DFT results

Pt3Cd7 (I4/mmm), neutral Pt vacancy
functional: r2SCAN
total magnetic moment change ΔM upon vacancy formation: 0.00 μB

Sr₃SbBr₃ (No. 221)
functional: r2SCAN
volume per atom: 38.0 Å3/atom

KSr5Ni8Zn4Ge7As5 (P4mm)
functional: r2SCAN
ΔH_f: -0.55 eV atom⁻¹

HfTaBC (No. 63)
functional: r2SCAN
total magnetic moment per atom: 0.00 μ_B/atom

YMgAlGeO₆ (No. 15)
functional: r2SCAN
total magnetic moment per atom: 0.00 μ_B/atom

C49 TiSi₂(131) (No. 63)
functional: r2SCAN
work function φ: 4.49 eV
experimental value: TiSi2 (Fddd): work function 3.95 eV

Mn₄Pt₁₂B (No. 229), v_{Mn} (q = 0) center
functional: r2SCAN
total magnetic moment change ΔM upon vacancy formation: -4.77 μB

PtSc₂Te₂ (No. 164)
functional: r2SCAN
volume per atom: 28.4 Å3/atom

Ca₄La₆IrPd₃₉Al₁₀ (No. 25)
functional: r2SCAN
E-modulus: 134 GPa

Y₃Ge₄(010) (No. 63)
functional: r2SCAN+rVV10
work function φ: 3.25 eV

RhSF (No. 131)
functional: r2SCAN
density: 5.89 g/cc
energy relative to competing phases: 147 meV atom⁻¹
E_coh per atom: 4.16 eV atom⁻¹
density of states at the Fermi level: 0.06 per eV per atom

NaCu₃₁O₄₈ (No. 146)
functional: r2SCAN+U
maximum local moment m_max: 0.89 μB
magnetic polarization J: 0.00 T
abs(P(E_F)): 93 %

LaCuSb₂ (No. 129)
functional: r2SCAN+rVV10
volume per atom: 24.7 Å3/atom

Sc₇Hg₂B₁₂ (No. 164)
functional: r2SCAN
total magnetic moment per atom: 0.00 μ_B/atom

Ag₃Ge₅P₆(100) (No. 217)
functional: r2SCAN
work function φ: 4.66 eV

RaBe₂As₂ (No. 62)
functional: r2SCAN
remark: another defect is cheaper
ΔE for the lowest-energy site swap of two unlike atoms: 3.28 eV

W₂O₃(PO₄)₂ (No. 62)
functional: r2SCAN+U
density: 5.14 g/cc
energy relative to competing phases: 22 meV atom⁻¹

B33 HfPt (Cmcm)
functional: r2SCAN
density: 16.63 g/cc
E_coh per atom: 7.24 eV atom⁻¹
density of states at the Fermi level: 0.399 per eV per atom

ZnHfO₃ (No. 148)
functional: r2SCAN
density: 8.41 g/cc
energy relative to competing phases: 114 meV atom⁻¹
E_coh per atom: 6.09 eV atom⁻¹

Ag₂Pt₂O₇ (No. 227)
functional: r2SCAN
volume per atom: 11.6 Å3/atom

Ba₈Ga₃ (No. 2)
functional: RPBE
remark: relaxed again into space group C2/m, with a volume 19% larger than its try's
RPBE-calculated nitrogen adsorption energy ΔE_N*: -0.86 eV

CaLaGe3 (Fddd)
functional: r2SCAN
shear modulus G: 30 GPa
E-modulus: 75 GPa

ScTi₅N₃ (No. 10)
functional: r2SCAN
ΔH_f: -1.41 eV atom⁻¹

MnFeOs₃ (No. 63)
functional: r2SCAN
density: 17.06 g/cc
energy relative to competing phases: 97 meV atom⁻¹
E_coh per atom: 6.40 eV atom⁻¹
density of states at the Fermi level: 0.64 per eV per atom